{"formula": "Ru3IrCu2Al6", "sg": "P4/mmm", "case": "neutral ruthenium vacancy (V_Ru) (14-fold site), 48-atom cell", "xc": "r²SCAN", "D(E) averaged from about 0.4 eV below to about 0.4 eV above EF [states/eV per atom]": 0.417}
{"formula": "CsNa2CuO2", "sg": "I4/mmm", "case": "neutral sodium vacancy (V_Na), 30-atom cell, from the pure elements", "xc": "N12", "remark": "doubtful: it includes the strain energy of another functional's geometry", "formation energy [eV]": 1.64}
{"formula": "ScCr2AlO6", "sg": "R3", "case": "neutral Li interstitial, 40-atom cell", "xc": "LDA+U", "cell spin magnetic moment [μ_B]": 25, "maximum local spin moment [μ_B]": 3.037}
{"formula": "Ga3AlBAs5", "sg": "Imm2", "xc": "OFR2", "CBM effective mass [m_0]": 0.10}
{"formula": "Sc4Ta2BC3", "sg": "P1", "xc": "MS-B86bl", "D(E) averaged from about 0.4 eV below to about 0.4 eV above EF [states/eV per atom]": 0.431}
{"formula": "Mg2YBiO6", "sg": "R3", "case": "neutral oxygen vacancy (V_O) (site 2 of 2), 40-atom cell, from the pure elements", "xc": "HSE06", "remark": "doubtful: it includes the strain energy of another functional's geometry", "formation energy [eV]": 3.06}
{"formula": "rhombohedral barium bismuthate", "sg": "R-3", "case": "substitutional lead on the bismuth site (Pb_Bi) (site 1 of 2), 1 in 6", "xc": "rev-vdW-DF2", "remark": "doubtful: it includes the strain energy of another functional's geometry", "substitution energy [eV]": 0.59}
{"formula": "Fe2Pt2Ni5", "case": "(100) film, about 12 Å thick (on the ordered crystal's own axes), with Pd for the outermost Ni", "xc": "HISS", "magnetization M [μ_B/atom]": 1.08}